Simulation summary

Crystal, System, Functional, Remark, ETS − E(separated reactants) [eV], Activation energy from the adsorbed state [eV]
amorphous SiO2 surface bearing 4.1 OH groups per nm², "reaction O-[C5H13O2Si]* + MoOCl4 → O-MoCl4(O[C5H13O2Si])* at a full inhibitor layer of trimethoxy(propyl)silane (bound by Si(nPr)(OMe)3 + H* → SiC5H13O2* + CH4O; 2.8 per nm²), less one molecule per cell,, 1.45 nm² periodic slab model", HSE06-D3(BJ)//r2SCAN+rVV10, not checked against measurements; an unconfirmed saddle; one patch of a glass that a learned potential made; the slab has a lower form, 1.70, 2.80